First-principles data

BaCa2MgSi2O8 (P-3m1), positive charge carriers (holes)
functional: HSE06 + SOC
Seebeck coefficient at 600 K and a carrier concentration of 1e+18 cm⁻³: 771 μV/K
Seebeck coefficient at 600 K and a carrier concentration of 1e+19 cm⁻³: 573 μV/K
Seebeck coefficient at 600 K and a carrier concentration of 1e+20 cm⁻³: 377 μV/K
Seebeck coefficient at 600 K and a carrier concentration of 1e+21 cm⁻³: 197 μV/K